DFT results

LaRhP (I41md) / PET-OMat-S (machine-learned potential) / heat of formation -1.27 eV per atom
Ag3PO4 (P-43m) / r2SCAN+D3(BJ) (remark: doubtful: it includes the strain energy of another functional's geometry) / heat of formation -1.13 eV per atom; vs experiment: Ag3PO4 (P-43n): formation enthalpy = -1005 kJ/mol (298 K)
Hg8SeTe7 (R3m) / MACE-MPA-0 (machine-learned potential) / heat of formation -0.19 eV per atom
C16H4Cl4N4 (P-1), +1% biaxial strain in the (010) plane / HSE06+D3(BJ) / CBM effective mass 5.13 m0